Computed values

[r2SCAN] orthorhombic ordered Cs₀.₅Rb₀.₅Sc₂Hf₃N₆ [#51]: ΔHf = -1.82 eV per atom
[r²SCAN+rVV10] trigonal CsPa₃O₂N₄ [#164]: ΔHf = -2.36 eV per atom
[r2SCAN] Cd3Sb2O6 [Pbam]: ΔHf = -1.31 eV per atom
[r2SCAN] MgSi2B12 [C2/m]: ΔHf = -0.13 eV per atom
[r2SCAN] ScHf2TaCo4Sb4 [P-42m]: ΔHf = -0.64 eV per atom
[r2SCAN] trigonal barium tungsten oxide Ba₅W₄O₁₅ [#164]: ΔHf = -2.79 eV per atom
[r2SCAN] rhombohedral Sr₃Cd₂P₂Se₂ [#166]: ΔHf = -1.47 eV per atom
[r2SCAN] orthorhombic potassium titanium nitride KTi₂N₃ [#36]: ΔHf = -1.40 eV per atom
[r²SCAN+rVV10] orthorhombic niobium vanadium oxide NbVO₅ [#62]: ΔHf = -2.72 eV per atom
[r2SCAN] trigonal titanium mercury boride Ti₃Hg₄B₄ [#164]: ΔHf = -0.58 eV per atom
[r2SCAN] LaUSe2 [R-3m]: ΔHf = -1.84 eV per atom
[r²SCAN+rVV10] trigonal BiSbO₃(SeO₄) [#147]: ΔHf = -1.16 eV per atom
[r²SCAN+U] tetragonal barium copper iridium oxide Ba₂CuIrO₆ [#87]: ΔHf = -1.88 eV per atom
[r2SCAN] monoclinic titanium niobium sulfide TiNb₄S₄ [#8]: ΔHf = -1.12 eV per atom
[r2SCAN] orthorhombic manganese gold telluride Mn₂AuTe₆ [#58]: ΔHf = -0.28 eV per atom
[r²SCAN+rVV10] rhombohedral Sr₆Ga₂As₂Se₅ [#166]: ΔHf = -1.82 eV per atom
[r2SCAN] monoclinic Zn₁₂As₇Te₂ [#12]: ΔHf = -0.22 eV per atom
[r2SCAN] monoclinic beryllium scandium tantalum nitride BeScTa₂N₄ [#10], ISPIN = 1: ΔHf = -1.47 eV per atom
[r²SCAN+rVV10] monoclinic ordered RbIn₀.₅Al₀.₅S₂ [#5]: ΔHf = -1.29 eV per atom
[r2SCAN] triclinic potassium aluminum selenide K₁₅Al₁₇Se₃₂ [#1]: ΔHf = -1.27 eV per atom
[r2SCAN] Aurivillius-phase calcium bismuth titanate [#36]: ΔHf = -2.54 eV per atom
[r²SCANh] monoclinic In₂GeS₄ [#12]: ΔHf = -0.56 eV per atom
[r2SCAN] Sr5Nb14O28 [P-6]: ΔHf = -2.76 eV per atom
[r2SCAN] monoclinic Fe₄Ir₃Al intermetallic [#11]: ΔHf = -0.38 eV per atom
[r²SCAN+rVV10] trigonal thallium scandium indium selenide Tl₃ScIn₂Se₆ [#164]: ΔHf = -0.92 eV per atom
[HSE06] tetragonal Ba₂LaBO₅ [#140]: ΔHf = -2.81 eV per atom
[r2SCAN] trigonal lead titanium tungsten nitride Pb₂Ti₁₂W₆N₂₁ [#147]: ΔHf = -1.26 eV per atom
[r2SCAN] monoclinic strontium tin molybdenum oxide Sr₄Sn₂MoO₁₀ [#14]: ΔHf = -2.58 eV per atom
[r2SCAN] triclinic magnesium rhenium nitride Mg₂ReN₃ [#2], ISPIN = 1: ΔHf = -0.66 eV per atom
[r2SCAN] Cu2SeS [P3m1]: ΔHf = -0.23 eV per atom
[r²SCAN+rVV10] hexagonal titanium zinc antimonide Ti₆ZnSb [#187]: ΔHf = -0.27 eV per atom
[r2SCAN] rhombohedral Zr₂BC [#166]: ΔHf = -0.72 eV per atom